We ran PBEsol on trigonal Ge2Si9C (P3m1, trigonal) ((0001) in-plane biaxial strain of +1.6%) and found that its volume is 19.5 Å³ per atom.
We ran PBEsol on a two-dimensional structure of HgSbSeS2 (+3.2% in-plane biaxial strain) (remark: doubtful) and found that its longest distance from S to its first shell of neighbours is 2.782 Å.
We ran PBEsol on Co2PtRuSi4 (Pm) and found that its density of states within about 0.2 eV of the Fermi level is 0.399 states/eV per atom.
We ran PBE on orthorhombic BaCaNI (Pmm2, orthorhombic) (pressurized to 2 GPa) and found that its volume is 33.0 Å³ per atom.
When monoclinic tantalum vanadium molybdenum silicide (TaVMoSi6) (P2, monoclinic) (pressurized to 6 GPa) is calculated with PW91, the calculated band gap is 0.00 eV.
We ran HSE06 on a two-dimensional structure of ZrSSe and found that its calculated band gap is 1.34 eV.
We ran PBEsol on tetragonal strontium titanium tin oxide (Sr2TiSnO6) (I4/m, tetragonal) ((100) in-plane biaxial strain of -3%) and found that its energy relative to the unstrained cell is 26.08 meV/atom and its mean in-plane stress, positive in tension is -11.40 GPa.
We ran rSCAN on Ga7N2P3As2 (Imm2) and found that its volume is 18.0 Å³ per atom.
When TlAlH4 (C2/c) is calculated with WC, the calculated smallest direct gap is 1.392 eV.
When cubic titanium orthosilicate (F-43m, cubic) (+2.4% shear, axes [110] and [001]) is calculated with PW91 (remark: doubtful: it includes the strain energy of another functional's geometry), the energy relative to the unstrained cell is 1.070 meV/atom.
When monoclinic ordered Sn0.5Ge0.5Te (Cm, monoclinic) (+1.2% shear, axes [001] and [010]) is calculated with PBEsol, the calculated smallest direct gap is 0.243 eV.
When trigonal TaWS3Se (P3m1, trigonal) ((0001) biaxial strain, ε∥ = +1%, ε⊥ = 0) is calculated with PBE+D3(BJ), the calculated band gap is 0.00 eV.
When cubic SrTiO3 (Pm-3m) (+1.6% biaxial strain in the (001) plane, other dimensions held) is calculated with GW (G₀W₀@PBE), the calculated smallest direct gap is 3.631 eV. Measurements on unstrained SrTiO3 (cubic perovskite, Pm-3m) find a smallest direct gap of 3.75 eV.
We ran revTPSS on orthorhombic hafnium zirconium niobium oxide (Hf2ZrNbO8) (Pmm2, orthorhombic) ((001) biaxial strain, ε∥ = +1.5%, ε⊥ = 0) (remark: doubtful) and found that its density of states within about 0.4 eV of the Fermi level is 0.249 states/eV per atom.
When Na4VO4 (I-4) is calculated with PBEsol, the density of states within about 0.2 eV of the Fermi level is 0.205 states/eV per atom.
We ran PBE on Pb2ZrTiO6 (Pmm2) and found that its energy of formation is -2.36 eV per atom.